First-principles data

| Crystal | Space group | Case | Method | Remark | Result |
|---|---|---|---|---|---|
| wurtzite aluminum nitride | P63mc, no. 186 | carbon-vacancy pair (C_N–V_Al), charge -1, spin 1/2, about Cs symmetry, nucleus: N with 4 Al at 1.88 to 1.90 Å, 2.91 Å from the atom with the most spin, mean of 2 alike | r2SCAN on HSE06 geometries | this charge is never the stable one; in a test radical the isotropic part was over 25% off the all-electron value | isotropic hyperfine parameter A_iso of ¹⁴N 4.08 MHz; ¹⁴N anisotropic hyperfine constant b (A∥ = a + 2b) 2.27 MHz |
| beta-silicon nitride | P63/m, no. 176 | hydrogen-hydrogen pair (H_i–H_i), charge -1, spin 1/2, about Cs symmetry, nucleus: N with 3 Si at 1.71 to 1.75 Å, 1.75 Å from the atom with the most spin, mean of 2 alike, the lower in isotropic coupling's size of 2 such | PBEsol on HSE06 geometries | this charge is never the stable one | isotropic hyperfine parameter A_iso of ¹⁴N 9.65 MHz; ¹⁴N anisotropic hyperfine constant b (A∥ = a + 2b) 0.99 MHz; ¹⁴N NQCC -2.16 MHz; integrated spin magnetization in the atom's Voronoi volume 0.036 electrons |
| monoclinic HfO2 | P21/c | F on O's site next to interstitial N, charge +1, spin 1/2, on the O site with 3 Hf at a mean 2.08 Å, about C1 symmetry, nucleus: N with 1 O at 1.39 Å and 4 Hf at 2.20 to 2.92 Å, part of the defect and with the most spin | DD-PBE0 on HSE06 geometries | this charge is never the stable one | isotropic hyperfine parameter A_iso of ¹⁴N 24.5 MHz; ¹⁴N anisotropic hyperfine constant b (A∥ = a + 2b) 38.7 MHz; ¹⁴N NQCC -6.08 MHz; integrated spin magnetization in the atom's Voronoi volume 0.721 electrons |
| alpha-gallium nitride | - | interstitial iron (Fe_i), charge +3, spin 5/2, about C3v symmetry, nucleus: N with 1 Fe at 1.94 Å and 4 Ga at 2.05 to 2.15 Å, 1.94 Å from the atom with the most spin, mean of 3 alike | PBEsol on HSE06 geometries | - | isotropic hyperfine parameter A_iso of ¹⁴N 4.69 MHz; ¹⁴N anisotropic hyperfine constant b (A∥ = a + 2b) -0.20 MHz; ¹⁴N NQCC 0.23 MHz; integrated spin magnetization in the atom's Voronoi volume 0.269 electrons |
| disilicon dinitride oxide (Si2N2O) | Cmc21, no. 36 | aluminum-hydrogen pair (Al_Si–H_i), charge -1, spin 1/2, about C1 symmetry, nucleus: N with 2 Si at 1.68 Å and 1 Al at 1.84 Å, 2.46 Å from the atom with the most spin | r2SCAN on HSE06 geometries | this charge is never the stable one; in a test radical the isotropic part was over 25% off the all-electron value | isotropic hyperfine parameter A_iso of ¹⁴N 10.9 MHz; ¹⁴N anisotropic hyperfine constant b (A∥ = a + 2b) 3.22 MHz |
| 4H-silicon carbide | - | interstitial nitrogen (N_i), 4H polytype, charge 0, spin 1/2, about Cs symmetry, nucleus: N with 1 C at 1.37 Å and 2 Si at 1.69 to 1.71 Å, part of the defect, 1.37 Å from the atom with the most spin | DD-PBE0 on HSE06 geometries | - | isotropic hyperfine parameter A_iso of ¹⁴N -2.11 MHz; ¹⁴N anisotropic hyperfine constant b (A∥ = a + 2b) 4.44 MHz; ¹⁴N NQCC -3.32 MHz; integrated spin magnetization in the atom's Voronoi volume 0.072 electrons |
| hexagonal boron nitride | - | boron monovacancy (V_B), at the measured lattice, charge -2, spin 1/2, about Cs symmetry, nucleus: N with 2 B at 1.39 to 1.40 Å, with the most spin, mean of 2 alike | PBEsol on HSE06 geometries | - | isotropic hyperfine parameter A_iso of ¹⁴N 85.4 MHz; ¹⁴N anisotropic hyperfine constant b (A∥ = a + 2b) 20.4 MHz; integrated spin magnetization in the atom's Voronoi volume 0.425 electrons |